formula; symmetry; case; method; result
Ba₂O₆SbSc; No. 123; P4/mmm-type order, 67% pairs of dissimilar atoms; DFT-r2SCAN; volume 14.0 Å³/atom
AlCuPt₂; No. 123; +3.6% strain along [001], no Poisson relaxation; MACE-MPA-0 (machine-learned potential); "energy relative to the unstrained cell 12.99 meV/atom; uniaxial stress, positive in tension 7.861 GPa"